one Mg-for-Si substitution 1.9 Å deep in PtSi(011) with Si termination (lattice parameters b < a < c) was studied in r²SCAN+rVV10 on rescaled rev-vdW-DF2 geometries (remark: the same calculation in rev-vdW-DF2 missed its lab check on pure metals), where its substitutional energy of Mg at the Si site (μ_Mg and μ_Si from the pure solids) equals 0.02 eV and its energy change on moving the impurity to this site from an equivalent site 5.1 Å below the surface equals 0.56 eV.
Within BEEF-vdW on rescaled rev-vdW-DF2 geometries, Pt in place of one Cu atom in the top plane of the Cu(100) surface (remark: the same calculation in rev-vdW-DF2 missed its lab check on pure metals) is found to have a substitutional energy of Pt at the Cu site (μ_Pt and μ_Cu from the pure solids) of -0.39 eV and an energy change on moving the impurity to this site from an equivalent site 5.4 Å below the surface of 0.20 eV.
Cu in place of one Si atom in the top plane of the Mo/Si-terminated tetragonal MoSi2(110) surface was studied in BEEF-vdW on rescaled rev-vdW-DF2 geometries (remark: the same calculation in rev-vdW-DF2 missed its lab check on pure metals), where its substitutional energy of Cu at the Si site (μ_Cu and μ_Si from the pure solids) equals 0.39 eV.
Within DFT (r2SCAN), W on Ru's site in amorphous Ru72B28 (mean over sites) (remark: not checked against measurements; a learned potential made the glass) is found to have an E_sub (vs. bulk W and bulk Ru) of -0.24 eV.